Computed values

PBEsol run on tetragonal Al4 Fe1 Ni1 Ru2 (P4mm) finished: bulk modulus = 197 GPa
PET-OMat-S (machine-learned potential) run on Co4NiCu5 (Cm), +1.2% biaxial strain in the (100) plane finished: volume = 12 Å³ per atom